Calculated properties

formula	space group	method	width of hyperbolic range [eV]	mean interband ε2 from 800 to 2500 nm
Cu3Ni2Sc4	P-3m1, #164	r2SCAN	0.00	43